First-principles data

Within r²SCAN, the (100) surface of Ag2HgSiO4 (space group Fmm2) is found to have a surface energy of 0.48 J/m².
Within r²SCAN, MgAuAl (space group P4/nmm) is found to have a width of the hyperbolic range of photon energy of 0.00 eV, a chroma C* of 11, a lightness L* of 83, a redness a* of 9, a yellowness b* of 5 and a least plasma energy over polarisations of 5.42 eV.
KrF<sub>2</sub> (space group No. 139) was studied in PBE0, where its magnetic moment equals 0.00 μB per atom.
Within r²SCAN+U, Co<sub>2</sub>CdBa<sub>3</sub>O<sub>6</sub> (space group No. 62) is found to have a magnetic moment of 0.00 μB per atom.
Within r²SCAN, ordered SnTe<sub>0.2</sub>S<sub>0.8</sub> (space group No. 36) is found to have a formation energy of -0.42 eV per atom.
Within r²SCAN+rVV10, Cd<sub>17</sub>Ge<sub>2</sub>Te<sub>17</sub> (space group No. 25) (gap: HSE06, wavelength: 589, thickness: 500) is found to have a theoretical Kane energy of the transition across the least direct gap of 1.00 eV.
LiGeB<sub>3</sub> (space group No. 205) was studied in DD-r²SCANH with spin-orbit coupling, where its excess of the least direct gap over the band gap by DD-r2SCANH equals 0.26 eV.
Within r²SCAN+rVV10, V2O5 (space group Cc) is found to have a density of 3.37 g/cm³, an energy above competing phases of 22 meV/atom and a cohesive energy of 5.93 eV/atom. Experiment gives V2O5 (Pmmn) a density of 3.36 g/cm³ (293 K). Experiment gives V2O5 (orthorhombic, Pmmn) a cohesive energy of 3802 kJ/mol (atomization energy at 0 K).
Cd<sub>3</sub>Ag (space group No. 221) was studied in r²SCAN, where its spin polarisation of the current, negative for the minority spin equals 0.00 %, its lowest plasma frequency of any direction equals 9.03 eV, its highest plasma frequency of any direction equals 9.03 eV, its resistivity times mean free path equals 9.0 10⁻¹⁶ Ω m², its resistivity times mean free path, along the best axis equals 9.0 10⁻¹⁶ Ω m² and its resistivity times mean free path, along the worst axis equals 9.0 10⁻¹⁶ Ω m².
C15 Be<sub>2</sub>Ta was studied in GGA-PBEsol, where its density equals 9.74 g/cm³, its energy above competing phases equals 30 meV/atom and its states at Fermi level equals 0.56 per eV per atom. Experimentally, Be2Ta (Fd-3m) has a density of 9.577 g/cm³ (X-ray density).
La<sub>4</sub>Se<sub>4</sub>I (space group No. 87) was studied in r²SCAN, where its volume equals 32.6 Å³ per atom.
Within HSE, Al<sub>6</sub>Si<sub>6</sub>B<sub>7</sub>N<sub>7</sub>Se<sub>6</sub> (space group No. 143) is found to have a theoretical least direct gap of 2.53 eV.
Within r²SCAN, SrB<sub>5</sub>C (space group No. 99) is found to have a width of the clear window above the lowest plasmon of 0.52 eV, a width of the hyperbolic range of photon energy of 0.00 eV, a chroma C* of 64, a lightness L* of 60, a redness a* of 55 and a yellowness b* of 34.
Within HSE, Be<sub>7</sub>ZnO<sub>8</sub> (space group No. 115) is found to have a theoretical band gap of 5.55 eV.
Within r²SCAN, RhSn (space group P-62m) is found to have a phonon-limited resistivity at 300 K along the best direction in r2SCAN of 2.28 μΩ cm, a ratio of the highest to the lowest resistivity by direction in r2SCAN of 19.63, a phonon-limited resistivity at 77 K by Ziman's formula in r2SCAN of 1.12 μΩ cm, a rise of the phonon-limited resistivity with temperature at 300 K in r2SCAN of 0.353 % per K, a Drude lifetime of the electrons at 300 K in r2SCAN of 27.7 fs and a plasma energy in r2SCAN of 5.34 eV.
Within r²SCAN+rVV10, the (001) wurtzite-derived Mg<sub>2</sub>SbN<sub>3</sub> surface (space group No. 36) (remark: may be polar) is found to have a surface energy of 1.84 J/m².
TaTiSr<sub>2</sub>O<sub>6</sub> (space group No. 225) was studied in r²SCAN, where its bulk modulus equals 189 GPa.
the (100) NiNb surface (space group No. 227) (spin-restricted) was studied in r²SCAN, where its surface energy equals 2.63 J/m².
Within r²SCAN+U, V<sub>2</sub>GaKO<sub>7</sub> (space group No. 14) is found to have a magnetic moment of 0.00 μB per atom.
CaAg<sub>2</sub>O<sub>2</sub>Br<sub>2</sub> (space group No. 12) was studied in r²SCAN+rVV10, where its magnetic moment equals 0.00 μB per atom.
Within r²SCAN, NbHgAg<sub>3</sub>O<sub>4</sub> (space group No. 1) is found to have a volume of 16.2 Å³ per atom.
Within r²SCAN, Zn<sub>2</sub>MgO<sub>3</sub> (space group No. 71) is found to have a bulk modulus of 183 GPa.
Within r²SCAN, Pt<sub>2</sub>SrO<sub>4</sub> (space group No. 131) is found to have a magnetic moment of 0.00 μB per atom.
CdMg<sub>2</sub>As<sub>2</sub> (space group No. 142) was studied in r²SCAN, where its formation energy equals -0.57 eV per atom.